PBEsol+U run on single hole in the corundum polymorph of Ga2O3 subjected to +3% and −3% strains finished: EST = 1.03 eV, hopping barrier = 0.505 eV, optical trap depth E_opt = 2.80 eV
HSE with exact exchange tuned to Koopmans' condition for each design run on hole in MgO under strains of −0.1% and +1% finished: EST = 0.344 eV, hopping barrier = 0.110 eV, energy remaining after the hole is removed = 0.000 eV